## sphalerite-structure Al0.67Sc0.33N:(Mg,Si) with 2.08 at.% Mg and 2.08 at.% Si relative to all cations, 0 GPa, Al30Sc16SiMgN48 quasirandom supercell, single configuration
r2SCAN+rVV10 results
mean atomic charge of Al from Bader analysis: 2.48 e
mean atomic charge of Sc from Bader analysis: 1.86 e
mean atomic charge of Mg from Bader analysis: 1.69 e
mean atomic charge of Si from Bader analysis: 3.12 e
mean atomic charge of N from Bader analysis: -2.27 e

## Sr/Zr co-substituted AlN in the layered hexagonal phase, kept flat, with cation-site fractions of 12.5% and 12.5%, respectively, 0 GPa, Al36Sr6Zr6N48 quasirandom supercell, single configuration
r2SCAN+rVV10 results
mean atomic charge of Al from Bader analysis: 2.50 e
mean atomic charge of Zr from Bader analysis: 2.31 e
mean atomic charge of Sr from Bader analysis: 1.40 e
mean atomic charge of N from Bader analysis: -2.34 e